When MgSc (space group R-3m) is calculated with PET-OMAD-S (machine-learned potential), the shear modulus (Hill average) is 23.13 GPa, the Young's modulus (Hill average) is 59.61 GPa, the highest zone-centre vibration of the computed cell is 257.6 cm⁻¹, the Poisson's ratio (Hill average) is 0.289, the longitudinal speed of sound in a polycrystal is 5.532 km/s and the transverse speed of sound in a polycrystal is 3.015 km/s.
When Ga$_{2}$AlNAs$_{2}$ (space group I-4m2) (+1% (001) biaxial strain) is calculated with DFT (PBEsol), the volume is 18.6 Å³ per atom.